DFT results

crystal & functional & remark & electron barrier [eV] & hole barrier [eV] \\
\hline
Au(111)/RbLuO$_2$(0001) stack & r2SCAN+rVV10 with HSE06 band edges & this method failed a lab check: a barrier's change between two metals on one substrate & 4.44 & 0.734 \\
Cd on GaP(001) & r2SCAN with HSE06 band edges & this method failed a lab check: a barrier's change between two contacts on one III–V crystal; this method failed a lab check: a barrier's change between two nitrides or other such compounds on Si or Ge & 1.49 & 0.745 \\